DFT results

We ran r2SCAN+rVV10 on the etch step *Zn + *SH + HF(g) + H2O(g) → *Zn-F + H2O(g) + H2S(g) (HF turning SH into H2S, with H2O as the proton's relay) on zb-ZnS(110) with 1 ML H₂S (one per top Zn), a third of the H₂S dissociated to SH + H (1.22 nm² cell) (remark: the reference surface relaxed to a lower form) and found that its r(Zn-F) at the TS, bond formed is 2.16 angstrom, its r(O-H) at the TS, bond formed is 1.06 angstrom, its r(S-H) at the TS, bond formed is 1.44 angstrom, its r(F-H) at the TS, bond broken is 1.33 angstrom, its r(O-H) at the TS, bond broken is 1.52 angstrom and its r(S-Zn) at the TS, bond broken is 2.40 angstrom.

We ran r2SCAN+rVV10 on the etch step *Zn + *OH + HF(g) + HF(g) → *Zn-F + HF(g) + H2O(g) (HF turning OH into H2O, with a second HF as the proton's relay) on hydroxyl-covered wurtzite ZnO(0001) bearing 5.6 μ-OH per nm² (1.08 nm² cell) (remark: the polar slab has an unscreened field; the saddle covers only a later part of the step) and found that its Zn-F distance at the transition state (a bond that the reaction forms) is 2.46 Å, its F-H distance at the transition state (a bond that the reaction forms) is 1.04 Å, its O-H distance at the transition state (a bond that the reaction forms) is 0.98 Å, its transition-state F-H bond length, shorter of the two bonds broken is 1.28 angstrom, its F-H distance at the TS (longer of the two bonds cleaved) is 1.79 angstrom and its O-Zn distance at the transition state (a bond that the reaction breaks, shortest of 3) is 2.07 Å.